GeSbScSe (P3m1, trigonal) / LDA / average volume per atom 28 Å³ per atom
Ag4MgSn (F-43m, cubic) / r2SCAN / ρ_calc 8.130 g/cc / nearest-neighbor distance averaged over all atoms 2.900 Å / lattice parameter a 7.771 Å / ⟨dNN⟩ (Ag site, 6-fold coordination) 2.748 Å